Calculated properties

Co2PtPdSi2 in P-4m2 (+4.5% uniaxial strain along [001]) was studied in PBEsol, where its near-Fermi-level density of states (DOS, window half-width ≈ 0.2 eV) equals 0.533 states/eV per atom, its E<sub>strain</sub> equals 21.93 meV/atom and its uniaxial stress (tension positive) equals 11.04 GPa.

monoclinic ordered Co<sub>2</sub>Hf<sub>0.5</sub>Zr<sub>0.5</sub>Si<sub>2</sub> in C2/m was studied in optB86b-vdW, where its near-Fermi-level density of states (DOS, window half-width ≈ 0.2 eV) equals 0.519 states/eV per atom.